DFT results

Fe4CoAl (P3m1, trigonal) was studied in r²SCAN, where its theoretical density equals 7.23 g cm⁻³, its energy relative to competing phases equals 25 meV per atom, its cohesive energy equals 4.68 eV per atom and its DOS(EF) equals 0.58 per eV per atom.

Within r²SCAN, Cs2B12I12 (R-3) is found to have a net magnetic moment μ of 0.00 Bohr magnetons per atom.

Within AFQMC on cohesion (with the RPA's size correction), RbTlO2 (R-3m, rhombohedral) is found to have a cohesive energy from auxiliary-field quantum Monte Carlo of 3.34 eV per atom and a fraction of the cohesive energy due to electron correlation of 63 %.

Mn3B2 (P4/mbm, tetragonal) was studied in r²SCAN, where its theoretical density equals 7.00 g cm⁻³, its energy relative to competing phases equals 78 meV per atom, its cohesive energy equals 4.71 eV per atom and its DOS(EF) equals 0.58 per eV per atom.

Within TASK, K7O2Cl3 (I4/mmm) is found to have a theoretical difference between the minimum direct gap and the fundamental gap with the TASK functional of 0.00 eV.

Y4InN3 (P6_3/mmc, hexagonal) was studied in r²SCAN, where its K0 equals 118 GPa.

Ni2V2O7 (P2_1/c, monoclinic) was studied in derived from the RPA on the spins' coupling (on r²SCAN+U's orbitals) (remark: too small to rank the orders), where its EFM − E_AFM for the lowest antiparallel configuration (RPA) equals 2.7 meV per magnetic atom.

Within r²SCAN+U, Sc2Cr2O7 (C2/m, monoclinic) is found to have a formation enthalpy of -2.86 eV per atom.

Within r²SCAN, Li2CaGeSe4 (100) (I-42m, tetragonal) is found to have an ionization potential of 6.44 eV.

CaLaNi (Cmcm, orthorhombic) was studied in r²SCAN, where its formation enthalpy equals -0.17 eV per atom.

Within the RPA on formation and cohesion (on r²SCAN's orbitals), Li2BaP2 (I4/mmm, tetragonal) is found to have an atomisation energy per atom within the random phase approximation (RPA) of 3.27 eV per atom and a RPA formation energy of -1.00 eV per atom.

Within HSE, strontianite (SrCO3) (Pnma) is found to have a theoretical direct band gap of 6.46 eV.